Simulation summary

When atomic F on the mixed Si/Ti-terminated Ti5Si3(0001) surface is calculated with rev-vdW-DF2 (remark: this method missed its lab check; the program warned about an electronic state), the adsorption energy (negative if bound) is -6.50 eV and the formation energy (against HF(g) and H2(g)) is -2.61 eV.

When an In atom (bonded to 5 O; to 6 O without the defect; 2.97 Å from the defect) at an O vacancy holding one H (charge +1; as H on metal; the missing O was bonded to 4 In; nearest metals In at 2.1 Å, In at 2.2 Å, In at 2.3 Å, In at 3.0 Å and Ga at 3.3 Å) in indium gallium oxide (amorphous, 3 In per 1 Ga) is calculated with r2SCAN meta-GGA (remark: not checked against measurements; a learned potential made the glass; without the cell's charged background, about 0.2 eV higher per unit of positive charge; with the core hole its sign may differ), the initial-state In 1s binding-energy shift (relative to its element's mean in the defect-free film) is 0.10 eV and the initial-state In 1s binding-energy shift (relative to the same atom without the defect) is 0.15 eV.